{"formula": "clean Cu(111) surface", "case": "reaction Hf(NMe2)4 → C8H23HfN4* + H* (by C-H scission; Hf(NMe2)4 = tetrakis(dimethylamido)hafnium) at a full inhibitor layer of methanethiol (bound by MeSH → CH3S* + ½ H2; 6.1 per nm²), 1.48 nm² cell, gas at 10 Pa", "xc": "transition-state theory on rev-vdW-DF2//r2SCAN+rVV10", "remark": "not checked against measurements; an unconfirmed saddle; other bonds change too; the inhibitors move aside, over an unknown barrier; with estimated vibrations", "log10 of the backward rate constant (s⁻¹) at 250 °C": 3.0}
{"formula": "a-SiO2 slab with 4.1 surface OH per nm²", "case": "reaction O-H* + Hf(NMe2)4 → O-Hf(NMe2)3* + HNMe2 (Hf(NMe2)4 = tetrakis(dimethylamido)hafnium) at a full inhibitor layer of 2,2,6,6-tetramethyl-3,5-heptanedione (enol) (bound by Hthd + OH* → C11H19O2* + H2O; 1.4 per nm²), less one molecule per cell,, 1.45 nm² cell, gas at 10 Pa", "xc": "transition-state theory on HSE06-D3(BJ)//r2SCAN+rVV10", "remark": "not checked against measurements; from a constrained structure, not a true saddle; one patch of a glass that a learned potential made; other bonds change too; the slab has a lower form; with estimated vibrations", "log10 of the backward rate constant (s⁻¹) at 250 °C": -11.4}
{"formula": "a-HfO2 slab with 6.7 surface OH per nm²", "case": "reaction [C2H3O2]* + HfCl4 → Cl* + [C2H3O2]HfCl3* at a full inhibitor layer of acetic acid (bound by AcOH + OH* → C2H3O2* + H2O; 6.7 per nm²), less one molecule per cell,, 1.19 nm² cell, gas at 10 Pa", "xc": "transition-state theory on ωB97M-V//r2SCAN+rVV10", "remark": "not checked against measurements; an unconfirmed saddle; in the adsorbed product the ligand only bridges to the surface; one patch of a glass that a learned potential made; with estimated vibrations", "log10 of the backward rate constant (s⁻¹) at 250 °C": -0.1}
{"formula": "bare Mo(110)", "case": "reaction MoOCl4 → MoCl4* + O* at a full inhibitor layer of butanal (bound by butanal → C4H7O* + ½ H2; 5.9 per nm²), 1.54 nm² cell, gas at 10 Pa", "xc": "transition-state theory on rev-vdW-DF2//r2SCAN+rVV10", "remark": "not checked against measurements; a product has no bond to the surface, and might desorb; an unconfirmed saddle; each molecule is taken to wait as the bound ion; its electronic state is in doubt; with estimated vibrations", "log10 of the backward rate constant (s⁻¹) at 400 °C": -1.6}
{"formula": "amorphous Si3N4 with surface densities of 4.3 NH2 and 4.3 NH per nm²", "case": "reaction N-H* + HfI4 → N-HfI3* + HI, 1.16 nm² cell, gas at 10 Pa", "xc": "transition-state theory on r2SCAN+rVV10", "remark": "this method missed its lab check on sticking probabilities; its edge-sharing tetrahedra may be unusually reactive; one patch of a glass that a learned potential made; other bonds change too; the adsorbed by-product has given its proton to another atom; the slab has a lower form", "log10 of the backward rate constant (s⁻¹) at 250 °C": 5.3}
{"formula": "a-Al2O3 slab with 7.2 surface OH per nm²", "case": "reaction O-H* + MoOCl4 → O-MoOCl3* + HCl at a full inhibitor layer of acetylacetone (enol) (bound by Hacac + OH* → C5H7O2* + H2O; 3.6 per nm²), 1.11 nm² cell, gas at 10 Pa", "xc": "transition-state theory on optB88-vdW//r2SCAN+rVV10", "remark": "not checked against measurements; a product has no bond to the surface, and might desorb; from a constrained structure, not a true saddle; one patch of a glass that a learned potential made; the slab has a lower form; with estimated vibrations", "log10 of the backward rate constant (s⁻¹) at 400 °C": 11.0}
{"formula": "bare Ru(0001)", "case": "reaction TiBr4 → TiBr3* + Br*, 1.01 nm² cell, gas at 10 Pa", "xc": "transition-state theory on r2SCAN+rVV10", "remark": "this method missed its lab check on sticking probabilities; a higher saddle may lie on the way; other bonds change too", "log10 of the backward rate constant (s⁻¹) at 250 °C": 9.8}
{"formula": "clean W(110) surface", "case": "reaction Hf(NEtMe)4 → C12H31HfN4* + H* (by C-H scission; Hf(NEtMe)4 = tetrakis(ethylmethylamido)hafnium) at a full inhibitor layer of bis(dimethylamino)dimethylsilane (bound by SiMe2(NMe2)2 → SiC4H12N* + C2H6N*; 1.3 per nm²), 1.48 nm² cell, gas at 10 Pa", "xc": "transition-state theory on rev-vdW-DF2//r2SCAN+rVV10", "remark": "not checked against measurements; a product has no bond to the surface, and might desorb; an unconfirmed saddle; with estimated vibrations", "log10 of the backward rate constant (s⁻¹) at 250 °C": 4.6}
{"formula": "bare TiN(100)", "case": "reaction [C2H3O2]* + HfCl4 → Cl* + [C2H3O2]HfCl3* at a full inhibitor layer of acetic acid (bound by AcOH → C2H3O2* + ½ H2; 5.6 per nm²), 1.78 nm² cell, gas at 10 Pa", "xc": "transition-state theory on rev-vdW-DF2//r2SCAN+rVV10", "remark": "not checked against measurements; from a constrained structure, not a true saddle; in the adsorbed product the ligand only bridges to the surface; other bonds change too; with estimated vibrations", "log10 of the backward rate constant (s⁻¹) at 250 °C": -4.3}
{"formula": "Cu native-oxide surrogate, Cu2O(100) with 5.6 bridging OH per square nanometer", "case": "reaction [C2H5O]* + HfCl4 → Cl* + [C2H5O]HfCl3 at a full inhibitor layer of ethanol (bound by EtOH + OH* → C2H5O* + H2O; 5.6 per nm²), 1.43 nm² cell, gas at 10 Pa", "xc": "transition-state theory on rev-vdW-DF2//r2SCAN+rVV10", "remark": "not checked against measurements; a higher saddle may lie on the way; an unconfirmed saddle; other bonds change too; with estimated vibrations", "log10 of the backward rate constant (s⁻¹) at 250 °C": -4.0}